Simulation summary

Task: estimate the HSE06 hybrid DFT result for F on O's site next to a vacancy of Si in α-quartz SiO2 (P3221) (in its lowest form at each charge) (remark: the supercell may bias an open shell's anisotropy; not checked against measurements).
Answer: thermodynamic transition level ε(+1/0) relative to the valence band maximum at a hydrostatic volumetric strain of -1.5% 2.684 eV, thermodynamic transition level ε(+1/0) relative to the valence band maximum at a hydrostatic volumetric strain of +1.5% 2.616 eV, ε(+1/0) − E_VBM at -2% biaxial (001) strain 2.891 eV, thermodynamic transition level (+1/0) relative to the valence band maximum, uniaxial stress along [100] giving -1% strain, energetically preferred orientation 2.767 eV and thermodynamic transition level (+1/0) relative to the valence band maximum, uniaxial stress along [100] giving +1% strain, energetically preferred orientation 2.614 eV

Q: What does HSE06 hybrid DFT give for interstitial Mo in alpha-aluminum(III) oxide (R-3c) (lowest-energy configuration for each charge state) (remark: the supercell may bias an open shell's anisotropy; not checked against measurements)?
A: The thermodynamic transition level ε(+2/+1) relative to the valence band maximum at a hydrostatic volumetric strain of -1.5% is 5.052 eV, the thermodynamic transition level ε(+2/+1) relative to the valence band maximum at a hydrostatic volumetric strain of +1.5% is 5.117 eV, the ε(+2/+1) − E_VBM at -2% biaxial (001) strain is 4.981 eV, the ε(+2/+1) − E_VBM at +2% biaxial (001) strain is 4.922 eV, the thermodynamic transition level (+2/+1) relative to the valence band maximum, uniaxial stress along [100] giving -1% strain, energetically preferred orientation is 5.057 eV and the thermodynamic transition level (+2/+1) relative to the valence band maximum, uniaxial stress along [100] giving +1% strain, energetically preferred orientation is 5.042 eV.